{"compound": "2H-aluminium nitride", "system": "antisite N on the Al sublattice (N_Al), charge -1, spin 1/2, about Cs symmetry, nucleus: Al with 4 N at 1.89 to 1.90 Å, 5.89 Å from the atom with the most spin, mean of 2 alike", "method": "DD-PBE0 on HSE06 geometries", "remark": "the isotropic part lacks core polarization", "²⁷Al Fermi contact coupling A_iso [MHz]": 2.50, "axial part b of the aluminum-27 hyperfine interaction (A∥ = A_iso + 2b) [MHz]": 0.24}
{"compound": "alpha-aluminum(III) oxide", "space_group": "R-3c", "system": "Al-site Mg (Mg_Al), charge 0, spin 1/2, about C1 symmetry, nucleus: Al with 6 O at 1.85 to 1.95 Å, 1.94 Å from the atom with the most spin", "method": "DD-PBE0 on HSE06 geometries", "remark": "the isotropic part lacks core polarization", "²⁷Al Fermi contact coupling A_iso [MHz]": -15.4, "axial part b of the aluminum-27 hyperfine interaction (A∥ = A_iso + 2b) [MHz]": 1.02}